First-principles data

Formula	Case	Method	Remark	Mean electronic dielectric constant
Hf₀.₅Zr₀.₅O₂ in the tetragonal P42/nmc structure with Tm replacing 6.25% of the cations, charge-balanced by vacancies on 1.56% of the O sites	fully relaxed Hf₁₅Zr₁₅Tm₂O₆₃ supercell, one special quasi-random structure	DFT (PBEsol)	not checked against measurements	5.32
tetragonal (P42/nmc) Hf0.5Zr0.5O2 with Zn on 3.12% of the cation sites and compensating vacancies on 1.56% of the O sites	clamped to the polar phase's (111) plane at +2% biaxial strain, in its own lowest orientation, one quasi-random Zr16Hf15ZnO63 cell	r²SCAN+rVV10	not checked against measurements; the tetragonal cell is distorted, and is tetragonal only on average	4.84
P42/nmc tetragonal HfO₂ containing 3.12% aluminum and 3.12% phosphorus on the metal sites	fully relaxed Hf₃₀AlPO₆₄ supercell, one special quasi-random structure	DFT (PBEsol)	not checked against measurements; the tetragonal cell is distorted, and is tetragonal only on average	5.05
polar orthorhombic (Pca21) Hf0.5Zr0.5O2 with Sr on 3.12% of the cation sites and W on 3.12% of the cation sites	stress-free, one quasi-random Hf15Zr15SrWO64 cell	r²SCAN+rVV10	not checked against measurements	4.93
polar orthorhombic Hf₀.₅Zr₀.₅O₂ (space group Pca2_1) with 6.25% of the cations replaced by Ge and 6.25% by Ce	fully relaxed Hf₁₄Zr₁₄Ge₂Ce₂O₆₄ supercell, one special quasi-random structure	DFT (r2SCAN)	not checked against measurements	4.96
tetragonal (P42/nmc) ZrO2 with Ba on 6.25% of the cation sites and Ta on 12.5% of the cation sites	stress-free, one quasi-random Zr26Ta4Ba2O64 cell	hybrid DFT (HSE06)	not checked against measurements; the tetragonal cell is distorted, and is tetragonal only on average	4.73
monoclinic (P21/c) ZrO₂ with Al on 6.25% of cation sites and H on 3.12% of anion sites	fully relaxed Zr₃₀Al₂O₆₂H₂ supercell, one special quasi-random structure	DFT (r2SCAN)	not checked against measurements	4.77
monoclinic (P21/c) Hf₀.₅Zr₀.₅O₂ with Al on 6.25% of cation sites and Cl on 3.12% of anion sites	fully relaxed Hf₁₅Zr₁₅Al₂O₆₂Cl₂ supercell, one special quasi-random structure	DFT (PBEsol)	not checked against measurements	5.07
anion-substituted t-phase ZrO₂ (P42/nmc) with 3.12% N and 3.12% Cl on anion sites	fully relaxed Zr₃₂O₆₀N₂Cl₂ supercell	DFT (r2SCAN)	not checked against measurements; the tetragonal cell is distorted, and is tetragonal only on average	5.15
polar orthorhombic Hf₀.₅Zr₀.₅O₂ (space group Pca2_1) with 3.12% of the cations replaced by Ge and 3.12% by Ce	fully relaxed Hf₁₅Zr₁₅GeCeO₆₄ supercell, one special quasi-random structure	DFT (LDA)	not checked against measurements	5.40
ZrO₂:La,Sc (P21/c monoclinic), La on 3.12% and Sc on 3.12% of cation sites, compensating vacancies on 1.56% of O sites	fully relaxed Zr₃₀LaScO₆₃ supercell, one special quasi-random structure	DFT (PBEsol)	not checked against measurements	5.26